Computed values

[r2SCAN with HSE06 band edges] tetragonal ordered Cd0.2Zn0.8Se (I-4m2, No. 119), V_Se, 4f site at (0, 0.5, 0.06), at the chemical potential limit giving the lowest defect formation energy (remark: further charges may be stable): defect formation enthalpy with the Fermi energy at midgap = 1.36 eV
[r²SCAN] (001) orthorhombic Au3Ca3In surface (Pnma, No. 62), outermost layer half a plane of Ca, subsurface Au: surface relaxation Δz of the outer Ca atoms (relative to the slab center, outward positive) = 0.04 Å
[r²SCAN] Be2GeSiP4 (I-4): cell volume per atom = 17 Å³/atom
[r²SCAN] (001) orthorhombic H2O5Sr3V2 surface (Immm, No. 71), outermost layer O, subsurface Sr: local magnetic moment of the topmost V atoms = 1.27 Bohr magnetons
[r2SCAN+rVV10 with HSE06 band edges] CdSiSb2 (I-42d), O on Sb's site: zero-phonon line energy E_ZPL for capture of a hole by the defect with charge -3 = 0.64 eV, relaxation energy for hole capture in charge state -3 = 0.18 eV, emission peak energy for radiative hole capture in charge state -3 = 0.47 eV, PL band width W(300 K) for hole capture by the -3 state = 0.23 eV
[r2SCAN+rVV10 with HSE06 band edges] I-copper tungsten sulfide, S_i: ZPL energy for electron capture by the +1 charge state = 1.85 eV, lattice reorganization energy λ (e⁻ capture, initial q = +1) = 0.06 eV, PL peak position for radiative electron capture by the +1 charge state = 1.79 eV, emission bandwidth at room temperature for electron capture by a center of charge +1 = 0.13 eV
[r²SCAN] (111) cubic FeMoV2 surface (Fm-3m, No. 225), outermost layer V, subsurface Mo: WF = 3.8 eV
[r²SCAN] TiAuIn (F-43m), (100) surface, ending in TiIn over Au: WF = 4.2 eV
[r2SCAN+rVV10] orthorhombic CuP2Se (Pbca, No. 61), electron trapped by its own lattice distortion (remark: no self-trapped carrier was found): stabilisation energy of the self-trapped state = 0.00 eV
[r²SCAN] Zr4C3O (Cmmm), (110) surface, ending in half a plane of CO over 2 Zr: surface formation energy = 2.5 J m-2
[r2SCAN with HSE06 band edges] rhombohedral Ba3O12SrW2Zn2 (R3m, No. 160), K_Ba, site at 0 0 0.25, multiplicity 3, Wyckoff letter a: (0/-1) acceptor level above the valence band = 0.75 eV, (0/-1) acceptor level below the conduction band = 3.74 eV
[r²SCAN] (100) double perovskite Ba2MgMoO6 surface, outermost layer half a plane of Ba, subsurface O, from the bulk band edges: VBM depth below vacuum = 4.3 eV
[r²SCAN] (110) orthorhombic Mg3Si3Sr surface (Cmcm, No. 63), outermost layer Sr, subsurface Mg: WF = 3.1 eV
[r²SCAN] tetragonal barium molybdate: Mo–O nearest-neighbor distance = 1.77 Å, Ba–O nearest-neighbor distance = 2.75 Å
[r²SCAN] (110) tetragonal Ag2Mg4Sr surface (P42/mnm, No. 136), outermost layer Ag (out of Mg2Ag), subsurface 2 Mg (out of Mg2Ag) and 2 Mg: isotropic part of the surface stress tensor (positive for tension) = 0.1 N/m
[HSE06] wurtzite zinc(II) oxide, nearest-neighbor Cu_Zn–N_O pair (remark: shallow levels aren't counted): most positive stable charge state = 3 e, lowest stable net charge = -1 e
[r2SCAN+rVV10 with HSE06 band edges] tetragonal thulium oxyiodide (P4/nmm, No. 129), Eu_Tm (remark: 4f levels left out): (0/-1) acceptor level above the valence band = 1.95 eV, (0/-1) acceptor level below the conduction band = 2.32 eV
[r²SCAN] (100) cubic AgCu4Ho surface (F-43m, No. 216), outermost layer half a plane of Ag, subsurface 2 Cu: WF = 4.3 eV
[HSE06] monoclinic IGZO (P2/m, No. 10), nearest-neighbor Li_Zn–N_O pair, ordered alloy (remark: the host may rearrange around Li_Zn–N_O(+6); Li_Zn–N_O(+6) may not be converged; shallow levels aren't counted): most positive stable charge state = 6 e
[HSE06] tetragonal AgGaHg2S4 (I-42m, No. 121), F_S: (+1/0) donor level above the valence band = 1.19 eV, (+1/0) donor level below the conduction band = 0.00 eV
[r2SCAN with HSE06 band edges] defect zinc-blende P4Si3, O_P: PL band width W(300 K) for hole capture by the 0 state = 0.27 eV
[r2SCAN with HSE06 band edges] orthorhombic ordered Sn0.75Ge0.25O2 (Immm, No. 71), H_i, at the allowed chemical potentials that minimize its formation energy: defect formation enthalpy with the Fermi energy at midgap = -0.41 eV
[r²SCAN] (113) tetragonal Al8PdY2 surface (P4/mmm, No. 123), outermost layer 2 Al, subsurface YAl: WF = 4.2 eV
[r2SCAN+rVV10] MgHfCl6 (P-31c): energy per unit area required to peel a layer from the bulk = 11.1 meV/Å^2, E_exf per atom = 48 meV per atom, ionization potential (IP) of the isolated layer = 8.51 eV